At the RPBE+U level, a (010) film of TiSnO4 (about 10 Å thick ({110} on the underlying tetragonal axes)) shows an ionisation energy of 6.98 eV.